First-principles data

At the PBE+D3(BJ) level, L12 LiAl3 (111) (20.9 Å film) (remark: doubtful: it includes the strain energy of another functional's geometry) shows an E_surf of 1.15 J m⁻².

At the optB86b-vdW level, AgGaNBr (11-20) (R3m) (10.0 Å film) (remark: doubtful: it includes the strain energy of another functional's geometry) shows an E_surf of 0.48 J m⁻².